According to r²SCAN+rVV10, the reaction Ge-H* + SiH3Cl → Ge-Cl* + SiH4 on Si0.5Ge0.5(100)-(2×1), with one H on each dimer atom (1.22 nm² cell) (remark: one random arrangement of the alloy) has a Ge–Cl separation at the saddle point for the bond that forms of 2.90 angstrom, a Si–H separation at the saddle point for the bond that forms of 1.57 angstrom, a d_TS(Ge–H) of the bond cleaved in the reaction of 1.78 angstrom, a d_TS(Si–Cl) of the bond cleaved in the reaction of 2.76 angstrom, a TS imaginary frequency (lower bound) of 128 cm^-1 and a ΔE_ZPE of the transition state with respect to the isolated reactants of 0.00 eV.